Calculated properties

| Crystal | Space group | Case | Theory | Remark | Result |
|---|---|---|---|---|---|
| Co2NiAl5 | I4mm | (100) surface, 4.0 Å film | PBEsol | - | surface energy 1.67 J/m^2 |
| Ti$_{3}$Mo$_{2}$Al | P4/mmm, #123 | neutral Ti-on-Mo antisite defect, 24-atom cell | r2SCAN | - | mean radial displacement of the defect's first coordination shell (positive outward) 0.023 angstrom; maximum host-atom displacement Δr$_{max}$ 0.164 angstrom |
| ordered K$_{0.4}$Li$_{0.6}$I | C2/m, #12 | neutral K vacancy, 30-atom cell | r2SCAN | - | mean radial displacement of the defect's first coordination shell (positive outward) 0.058 angstrom; maximum host-atom displacement Δr$_{max}$ 0.161 angstrom |
| V$_{3}$Ag$_{2}$ | Fmmm, #69 | - | HSE06 | - | density of electronic states g(E) within roughly 0.4 eV on either side of the Fermi level 0.523 states/eV per atom |
| YRuSi | P4/nmm, #129 | neutral Si vacancy, 24-atom cell, from the pure elements | SCAN+rVV10 | doubtful: it includes the strain energy of another functional's geometry | E$_{form}$ 4.53 eV |
| stannite Cu$_{2}$HgSnSe$_{4}$ | I$\bar{4}$2m, #121 | Ge dopant on a Sn site, 1 in 4 | r2SCAN | - | unit-cell edge length a 5.851 angstrom; cell parameter along the c axis 11.37 angstrom; ⟨d⟩ from the doped site to its 4 NNs 2.429 angstrom; relative change in volume per atom -1.481 % |
| TiNbGe2Si2 | C2 | - | MACE-MPA-0 (machine-learned potential) | - | lowest q = 0 optical phonon frequency ν$_{opt}$ (minus sign if imaginary) 132.1 cm-1 |
| CoSn$_{8}$ | P$\bar{6}$2m, #189 | - | PBEsol | - | theoretical VBM–CBM gap 0.00 eV |
| MgZrIrIn(110) | F$\bar{4}$3m, #216 | 4.6 Å film | PBEsol | - | theoretical VBM–CBM gap 0.00 eV |
| Hf$_{6}$C$_{5}$ | R$\bar{3}$m, #166 | neutral Hf self-interstitial, 33-atom cell, C-rich | PBEsol | - | E$_{form}$ 4.55 eV |
| MgS | Pmmn, #59 | neutral Mg vacancy (site 2 of 2), 72-atom cell, S-rich | SevenNet-l3i5 (machine-learned potential) | - | E$_{form}$ 1.41 eV |
| AsP$_{3}$ | Pm, #6 | two-dimensional (2D) nanosheet, 1 layer | HSE12 | - | theoretical direct band gap 2.987 eV |